Simulation summary

BaLa4Cu5O12 (P4/m, tetragonal)
functional: DFT-HSE06
electronic permittivity: 5.13
refractive index: 2.27
birefringence: 0.084
reflectance below the gap: 0.150
electronic polarisability: 39.9 Å³ per formula unit

AuGaO2 (R-3m)
functional: DFT-r2SCAN
formation energy: -1.3 eV per atom